First-principles data

crystal, symmetry, method, result
Ga3 Rh2 Sr2, C2/m, r2SCAN, imaginary part of the interband dielectric function at 3 eV 12; imaginary part of the interband dielectric function at 5 eV 5.0
Y1 Zn5, P6/mmm, r2SCAN, imaginary part of the interband dielectric function at 0.5 eV 32; imaginary part of the interband dielectric function at 0.75 eV 17; imaginary part of the interband dielectric function at 1 eV 17; imaginary part of the interband dielectric function at 1.25 eV 19; imaginary part of the interband dielectric function at 1.5 eV 24; imaginary part of the interband dielectric function at 2 eV 24
Bi1 Mg2 Rh3, P-3m1, r2SCAN, imaginary part of the interband dielectric function at 0.5 eV 28; imaginary part of the interband dielectric function at 0.75 eV 42; imaginary part of the interband dielectric function at 1 eV 36; imaginary part of the interband dielectric function at 1.25 eV 24; imaginary part of the interband dielectric function at 1.5 eV 21; imaginary part of the interband dielectric function at 2 eV 23
Al16 Ni3 Sc4, P4/mmm, r2SCAN, imaginary part of the interband dielectric function at 3 eV 17; imaginary part of the interband dielectric function at 5 eV 9.4
BaNiPtGe2, I-4m2, r2SCAN, imaginary part of the interband dielectric function at 0.5 eV 27; imaginary part of the interband dielectric function at 0.75 eV 13; imaginary part of the interband dielectric function at 1 eV 14; imaginary part of the interband dielectric function at 1.25 eV 21; imaginary part of the interband dielectric function at 1.5 eV 26; imaginary part of the interband dielectric function at 2 eV 8.6
ordered Ta0.5Nb0.5Sb2, Cm, r2SCAN, imaginary part of the interband dielectric function at 3 eV 22; imaginary part of the interband dielectric function at 5 eV 15
Zr2Pd9Ga, P4/mmm, r2SCAN, imaginary part of the interband dielectric function at 0.5 eV 28; imaginary part of the interband dielectric function at 0.75 eV 18; imaginary part of the interband dielectric function at 1 eV 19; imaginary part of the interband dielectric function at 1.25 eV 17; imaginary part of the interband dielectric function at 1.5 eV 28; imaginary part of the interband dielectric function at 2 eV 41
NbIr, P21/m, r2SCAN, imaginary part of the interband dielectric function at 3 eV 26; imaginary part of the interband dielectric function at 5 eV 15
Ba3 In2, C2/c, r2SCAN, imaginary part of the interband dielectric function at 3 eV 6.9; imaginary part of the interband dielectric function at 5 eV 3.8
Zr2Rh5Ga, Pbam, r2SCAN, imaginary part of the interband dielectric function at 0.5 eV 61; imaginary part of the interband dielectric function at 0.75 eV 39; imaginary part of the interband dielectric function at 1 eV 27; imaginary part of the interband dielectric function at 1.25 eV 18; imaginary part of the interband dielectric function at 1.5 eV 19; imaginary part of the interband dielectric function at 2 eV 27
Mg4Ag5Zn, P4/mmm, r2SCAN, imaginary part of the interband dielectric function at 0.5 eV 41; imaginary part of the interband dielectric function at 0.75 eV 16; imaginary part of the interband dielectric function at 1 eV 6.6; imaginary part of the interband dielectric function at 1.25 eV 4.3; imaginary part of the interband dielectric function at 1.5 eV 5.3; imaginary part of the interband dielectric function at 2 eV 18
Co1 Pt3, C2/m, r2SCAN, imaginary part of the interband dielectric function at 3 eV 13; imaginary part of the interband dielectric function at 5 eV 5.4
Al4 Ge2 Mg2 Rh1, I4/mmm, r2SCAN, imaginary part of the interband dielectric function at 0.5 eV 16; imaginary part of the interband dielectric function at 0.75 eV 18; imaginary part of the interband dielectric function at 1 eV 10; imaginary part of the interband dielectric function at 1.25 eV 11; imaginary part of the interband dielectric function at 1.5 eV 10; imaginary part of the interband dielectric function at 2 eV 21
B2 Ru3 Yb1, P6/mmm, r2SCAN, imaginary part of the interband dielectric function at 0.5 eV 69; imaginary part of the interband dielectric function at 0.75 eV 67; imaginary part of the interband dielectric function at 1 eV 64; imaginary part of the interband dielectric function at 1.25 eV 37; imaginary part of the interband dielectric function at 1.5 eV 20; imaginary part of the interband dielectric function at 2 eV 14
ScNiRu2B, P4/mmm, r2SCAN, imaginary part of the interband dielectric function at 3 eV 21; imaginary part of the interband dielectric function at 5 eV 9.2
Cu1 Hf6 P2, P-62m, r2SCAN, imaginary part of the interband dielectric function at 0.5 eV 38; imaginary part of the interband dielectric function at 0.75 eV 23; imaginary part of the interband dielectric function at 1 eV 21; imaginary part of the interband dielectric function at 1.25 eV 26; imaginary part of the interband dielectric function at 1.5 eV 26; imaginary part of the interband dielectric function at 2 eV 22
YTi2Ru3, P4/mmm, r2SCAN, imaginary part of the interband dielectric function at 0.5 eV 34; imaginary part of the interband dielectric function at 0.75 eV 18; imaginary part of the interband dielectric function at 1 eV 17; imaginary part of the interband dielectric function at 1.25 eV 20; imaginary part of the interband dielectric function at 1.5 eV 21; imaginary part of the interband dielectric function at 2 eV 34
Al3 Au4 Mg2, Cmce, r2SCAN, imaginary part of the interband dielectric function at 0.5 eV 122; imaginary part of the interband dielectric function at 0.75 eV 73; imaginary part of the interband dielectric function at 1 eV 43; imaginary part of the interband dielectric function at 1.25 eV 29; imaginary part of the interband dielectric function at 1.5 eV 20; imaginary part of the interband dielectric function at 2 eV 14
Ge1 Rh2 Sc1, Cmcm, r2SCAN, imaginary part of the interband dielectric function at 3 eV 12; imaginary part of the interband dielectric function at 5 eV 11
B6 Cr1 Ti2, P6/mmm, r2SCAN, imaginary part of the interband dielectric function at 0.5 eV 61; imaginary part of the interband dielectric function at 0.75 eV 48; imaginary part of the interband dielectric function at 1 eV 33; imaginary part of the interband dielectric function at 1.25 eV 31; imaginary part of the interband dielectric function at 1.5 eV 34; imaginary part of the interband dielectric function at 2 eV 20
BaRh4Ge6, I-42m, r2SCAN, imaginary part of the interband dielectric function at 0.5 eV 26; imaginary part of the interband dielectric function at 0.75 eV 15; imaginary part of the interband dielectric function at 1 eV 15; imaginary part of the interband dielectric function at 1.25 eV 13; imaginary part of the interband dielectric function at 1.5 eV 20; imaginary part of the interband dielectric function at 2 eV 21
SrMgAu2Al, I-4m2, r2SCAN, imaginary part of the interband dielectric function at 3 eV 6.2; imaginary part of the interband dielectric function at 5 eV 4.6
Ga7 Ge1 Ni2 Y2, I4mm, r2SCAN, imaginary part of the interband dielectric function at 0.5 eV 67; imaginary part of the interband dielectric function at 0.75 eV 47; imaginary part of the interband dielectric function at 1 eV 36; imaginary part of the interband dielectric function at 1.25 eV 34; imaginary part of the interband dielectric function at 1.5 eV 31; imaginary part of the interband dielectric function at 2 eV 30
Ni1 Zn1 Zr2, P4/mmm, r2SCAN, imaginary part of the interband dielectric function at 3 eV 14; imaginary part of the interband dielectric function at 5 eV 8.7